First-principles data

We ran r²SCAN+D3(BJ) on the CaInN (110) surface (space group P4/nmm, No. 129) (t_film = 10.2 Å) and found that its work function is 3.53 eV.

We ran r²SCAN+rVV10 on ScPt5Ge (space group P4/mmm, No. 123) and found that its volume is 15.9 Å³ per atom.

When the NbNi2Al3 (110) surface (space group P4/mmm, No. 123) (t_film = 8.1 Å) is calculated with r²SCAN, the density of states within about 0.2 eV of the Fermi level is 0.608 states/eV per atom.

When MgYAl4 (space group P-3m1, No. 164) is calculated with HSE, the density of states within about 0.4 eV of the Fermi level is 0.387 states/eV per atom.

We ran HSE on a (010)-oriented surface of lithium aluminum diselenide (LiAlSe2) (space group Pna21, No. 33) (t_film = 4.1 Å) and found that its electron affinity is 2.91 eV.

We ran r²SCAN+rVV10 on the SnGe2 (001) surface (space group C2/m, No. 12) (film thickness: 8.2 Å, termination: H) (remark: doubtful: it includes the strain energy of another functional's geometry) and found that its surface energy relative to the bulk and H2 molecules is 0.449 J/m².

When Cr substituting for Ge in ilmenite-type ZnGeO3 (space group R-3) (1 in 8) is calculated with rSCAN, the net spin moment of the cell is 2 μB and the largest spin moment on one atom is 2.157 μB.

We ran GGA-PBEsol on Y2PdGa (space group P21/m, No. 11) and found that its density of states within about 0.4 eV of the Fermi level is 0.673 states/eV per atom.

We ran HISS on the Sc2InSe (11-20) surface (space group R-3m, No. 166) (t_film = 3.6 Å) and found that its work function is 3.51 eV.

When a substitutional arsenic impurity at the sulfur site (site 3 of 3) in TaMo3S6Se2 (space group P-6m2, No. 187) (sublattice concentration 1/18) is calculated with r²SCAN+D3(BJ), the substitution energy is 1.93 eV.

When Pb substituting for Al (8-fold site) in RhCo2NiAl4 (space group R-3m) (6.25% Pb) is calculated with r²SCAN, the lattice constant a is 4.131 Å, the lattice constant c is 20.26 Å, the mean distance from the doped site to its 8 nearest neighbours is 2.611 Å and the change in volume per atom is 3.098 %.

We ran HSE on GeC (space group P63/mmc) and found that its theoretical widest gap near the Fermi level is 1.056 eV and its theoretical gap between filled and empty levels is 1.056 eV.

We ran GGA-PBEsol on a neutral native manganese interstitial in K2H2MnOF5 (space group P21/m, No. 11) (44 atoms per supercell) (remark: not the ground state) and found that its largest shift of a host atom is 1.421 Å.

When the (100) surface of ZrTiSn (space group I4/mmm) (7.9 Å film) is calculated with HSE (remark: doubtful: it includes the strain energy of another functional's geometry), the surface energy is 1.91 J/m².

We ran HSE on a (101) film of TaAu (about 12 Å thick ({111} on the underlying cubic axes), with Nb for the outermost Ta) and found that its density of states within about 0.2 eV of the Fermi level is 0.554 states/eV per atom.

When an ultrathin sheet of PdP2S6 (space group C2, No. 5) (number of layers: 3) is calculated with rVV10, the electron affinity is 5.71 eV.